First-principles data

According to r2SCAN, a random mixed crystal of Ca3GeO0.75N0.25 (Pm-3m, no. 221) has a mean first-shell distance R for Ca–O pairs of 2.37 Å and a mean first-shell distance R for Ca–N pairs of 2.34 Å.

At the r2SCAN level, a random mixed crystal of Rh0.5In1.5O3 (R-3c, no. 167) shows a mean first-shell distance R for In–O pairs of 2.19 Å and a mean first-shell distance R for Rh–O pairs of 2.08 Å.

At the r2SCAN level, a random alloy of Gd0.375Y0.625AlO3 (Pnma) shows a mean first-shell distance R for Gd–O pairs of 2.44 Å and a mean first-shell distance R for Y–O pairs of 2.41 Å.

At the r2SCAN level, a random mixed crystal of Ce0.743Zr0.257O2 (Fm-3m, no. 225) shows a mean first-shell distance R for Zr–O pairs of 2.27 Å and a mean first-shell distance R for Ce–O pairs of 2.35 Å.

According to r2SCAN, a random mixed crystal of Co0.238Ni0.762Si2 (Fm-3m, no. 225) has a mean first-shell distance R for Ni–Si pairs of 2.32 Å and a mean first-shell distance R for Co–Si pairs of 2.30 Å.

According to r2SCAN+U, a random mixed crystal of GdFe0.5Ni0.5O3 (Pnma, no. 62) has a mean first-shell distance R for Ni–O pairs of 2.00 Å and a mean first-shell distance R for Fe–O pairs of 1.99 Å.

At the r2SCAN level, a random mixed crystal of CuIn0.625Al0.375Se2 (I-42d, no. 122) shows a mean first-shell distance R for Al–Se pairs of 2.42 Å and a mean first-shell distance R for In–Se pairs of 2.61 Å.

At the r2SCAN+U level, a random mixed crystal of Zn0.75Ni0.25CO3 (R-3c, no. 167) shows a mean first-shell distance R for Ni–O pairs of 2.08 Å and a mean first-shell distance R for Zn–O pairs of 2.10 Å.

At the r2SCAN level, a random mixed crystal of Ca3Ge0.476Sn0.524O (Pm-3m, no. 221) shows a mean first-shell distance R for Ca–Ge pairs of 3.35 Å and a mean first-shell distance R for Ca–Sn pairs of 3.39 Å.

According to r2SCAN+rVV10, a random mixed crystal of Sr1.875Ba1.125GeO (Pnma, no. 62) has a mean first-shell distance R for Ba–O pairs of 2.69 Å and a mean first-shell distance R for Sr–O pairs of 2.57 Å.

At the r2SCAN level, a random mixed crystal of Y0.75Sc0.25VO4 (I41/amd, no. 141) shows a mean first-shell distance R for Sc–O pairs of 2.27 Å and a mean first-shell distance R for Y–O pairs of 2.36 Å.

According to r2SCAN, a random mixed crystal of Cu3AsSSe3 (I-42m, no. 121) has a mean first-shell distance R for Cu–S pairs of 2.27 Å, a mean first-shell distance R for Cu–Se pairs of 2.39 Å, a mean first-shell distance R for As–S pairs of 2.33 Å and a mean first-shell distance R for As–Se pairs of 2.44 Å.

According to r2SCAN+rVV10, a random mixed crystal of CdS0.514Se0.486 (F-43m, no. 216) has a mean first-shell distance R for Cd–Se pairs of 2.63 Å and a mean first-shell distance R for Cd–S pairs of 2.54 Å.

According to r2SCAN, a random mixed crystal of BAs0.077N0.923 (F-43m, no. 216) has a mean first-shell distance R for B–N pairs of 1.59 Å and a mean first-shell distance R for B–As pairs of 1.86 Å.

According to r2SCAN, a random mixed crystal of GaSb0.021N0.979 (P63mc, no. 186) has a mean first-shell distance R for Ga–N pairs of 1.96 Å and a mean first-shell distance R for Ga–Sb pairs of 2.38 Å.

According to r2SCAN+U, a random mixed crystal of Ca1.5Mn0.5SiO4 (Pnma, no. 62) has a mean first-shell distance R for Mn–O pairs of 2.27 Å and a mean first-shell distance R for Ca–O pairs of 2.35 Å.

At the r2SCAN level, a random mixed crystal of SrRuSbO6 (P-31m, no. 162) shows a mean first-shell distance R for Ru–O pairs of 1.95 Å and a mean first-shell distance R for Sb–O pairs of 1.99 Å.

According to r2SCAN, a random mixed crystal of CuB0.375In0.625Se2 (I-42d, no. 122) has a mean first-shell distance R for In–Se pairs of 2.60 Å and a mean first-shell distance R for B–Se pairs of 2.13 Å.

According to r2SCAN, a random mixed crystal of In0.077B0.923P (F-43m, no. 216) has a mean first-shell distance R for B–P pairs of 1.99 Å and a mean first-shell distance R for In–P pairs of 2.36 Å.

According to r2SCAN+rVV10, a random mixed crystal of Nb0.381Sn0.619Se2 (P-3m1, no. 164) has a mean first-shell distance R for Sn–Se pairs of 2.72 Å and a mean first-shell distance R for Nb–Se pairs of 2.63 Å.

At the r2SCAN level, a random mixed crystal of Sn0.067Si0.933 (Fd-3m, no. 227) shows a mean nearest-neighbour Si–Si distance of 2.37 Å, a mean first-shell distance R for Si–Sn pairs of 2.54 Å and a mean nearest-neighbour Sn–Sn distance of 2.72 Å.

At the r2SCAN+U level, a random mixed crystal of La2NiPt0.75Ti0.25O6 (P21/c, no. 14) shows a mean first-shell distance R for Pt–O pairs of 2.03 Å and a mean first-shell distance R for Ti–O pairs of 1.97 Å.

At the r2SCAN+rVV10 level, a random mixed crystal of WO0.256S1.744 (R3m, no. 160) shows a mean first-shell distance R for W–S pairs of 2.40 Å and a mean first-shell distance R for W–O pairs of 2.06 Å.

At the r2SCAN level, a random mixed crystal of Co2Fe0.25V0.75Al (Fm-3m, no. 225) shows a mean first-shell distance R for Co–Fe pairs of 2.48 Å and a mean first-shell distance R for Co–V pairs of 2.47 Å.